Computed values

compound	space group	method	mean Bader atomic volume of carbon [Å³]	mean Bader atomic volume of hydrogen [Å³]	mean Bader atomic volume of oxygen [Å³]	mean Bader atomic volume of nitrogen [Å³]	mean Bader atomic volume of sulfur [Å³]
C12H17N3O2S	P-1	r²SCAN+rVV10	8.3	6.2	15.7	16.8	26.0